Simulation summary

Crystal & Space group & Functional & Remark & Bulk modulus [GPa] & observed \\
\hline
ordered Ta$_{0.375}$Nb$_{0.625}$N & P$\bar{6}$m2, #187 & DFT-PBEsol & - & 350 & - \\
Ir$_{8}$Ru$_{2}$Fe & Cm, #8 & MACE-MPA-0 (machine-learned potential) & not the ground state & 381 & - \\
GaCuZr & P$\bar{6}$m2, #187 & DFT-PBEsol & - & 135 & - \\
CoCdO$_{2}$ & P4/mmm, #123 & DFT-r2SCAN & - & 163 & - \\
Rh$_{3}$ScY$_{2}$ & P4/mmm, #123 & PET-MAD-S 1.6 (machine-learned potential) & - & 111 & - \\
PtCoMn4 & P21/m & PET-OMat-S (machine-learned potential) & - & 107 & - \\
1T-NbS$_{2}$ & - & rVV10 & - & 47 & NbS2 (phase not stated): bulk modulus 57 GPa \\
HfZrCN & I-4m2 & DFT-PBEsol & - & 261 & - \\
MoRe$_{2}$Ti$_{5}$ & Pmm2, #25 & DFT-r2SCAN & - & 171 & - \\
Ni$_{4}$LaGe$_{2}$ & I4/mcm, #140 & DFT-PBEsol & - & 152 & - \\
AgMn$_{2}$Hf$_{3}$ & P4/mmm, #123 & PET-OMat-S (machine-learned potential) & - & 125 & - \\
ordered In$_{0.6}$Al$_{0.4}$P & Cm, #8 & PET-MAD-S 1.6 (machine-learned potential) & - & 70 & - \\